Calculated properties

crystal; space group; theory; density of states within about 0.2 eV of the Fermi level [states/eV per atom]
LuBiTi2O6; P4/mmm; r²SCAN; 0.597